First-principles data

At the r2SCAN molecular dynamics level, the recoil ejection of GaF from the surface of reconstructed a-InGaZnO4 surface with OH, further modified with 0.9 HF per nm² (kick along the outward normal to the group GaF as a whole, which has 4 Ga-O bonds to the surface and whose Ga lies 1.70 Å below the highest atom, 1.16 nm² cell at 0 K, one trajectory after a recoil of 13.96 eV, the departing fragment being the kicked atoms with any ligands that hung on them, less any that have broken away) (remark: a learned potential made the glass) shows a sphere-projected magnetic moment of the leaving fragment at 95.8 fs of 0.00 μ_B, a sphere-projected magnetic moment of the leaving fragment at 122.51 fs of 0.00 μ_B, a sphere-projected magnetic moment of the leaving fragment at 148.01 fs of 0.00 μ_B, a sphere-projected magnetic moment of the leaving fragment at 170.51 fs of 0.01 μ_B and a sphere-projected magnetic moment of the leaving fragment at 196.01 fs of 0.00 μ_B.